Simulation summary

formula	symmetry	system	method	result
yttrium aluminum oxide (YAlO3)	Imma, #74	+1.5% [001] uniaxial strain, lateral dimensions fixed	DFT-PBEsol	directionally averaged hole effective mass (harmonic mean) 0.964 m_0; E_strain 2.841 meV/atom; axial stress under uniaxial loading (tensile positive) 6.420 GPa
zirconium cobalt hydride (ZrCoH3)	Cmcm, #63	+1.12% shear, axes [001] and [010]	DFT-PBE	average DOS within approximately ±0.2 eV of the Fermi level 0.369 states/eV per atom; near-EF spin polarization 1.38 %; largest on-site spin moment 0.658 μB; E_strain 0.207 meV/atom; stress in shear 0.743 GPa
gallium aluminum phosphide (GaAl5P6)	Pm, #6	-	DFT-PBEsol	lattice parameter a 6.692 Å; b-axis length 3.868 Å; c lattice constant 9.466 Å; mass density 2.647 g/cm3; ⟨dNN⟩ 2.365 Å; cell angle beta (conventional cell) 90.04 degrees
chromium tungsten molybdenum oxide (CrWMoO9)	P2/m, #10	-	PET-OMat-S (machine-learned potential)	V/N 15 Å^3/atom